{"compound": "CH2CCHCCH2(ads) → CH2CCHCCH(ads) + H(ads) on NiAl(110) with mixed Al/Ni termination", "method": "harmonic transition-state theory on optB88-vdW//rev-vdW-DF2", "remark": "the same calculation in rev-vdW-DF2 missed its lab check on barriers", "log10 of the forward rate constant in s⁻¹ (200 °C)": 2.6, "log10 of the forward rate constant in s⁻¹ (300 °C)": 4.4, "log10 of the forward rate constant in s⁻¹ (400 °C)": 5.7, "log10 of the backward rate constant in s⁻¹ (300 °C, per site at unit coverages)": 6.6}
{"compound": "reaction Ru(Me-amd)(CO)* → Ru(Me-amd)* + CO* on Ru(10-15)", "system": "Me-amd: N,N'-dimethylacetamidinate", "method": "harmonic transition-state theory on RPBE//rev-vdW-DF2", "log10 of the forward rate constant in s⁻¹ (200 °C)": 11.6, "log10 of the forward rate constant in s⁻¹ (300 °C)": 11.8, "log10 of the forward rate constant in s⁻¹ (400 °C)": 12.0, "log10 of the backward rate constant in s⁻¹ (300 °C, per site at unit coverages)": 13.1}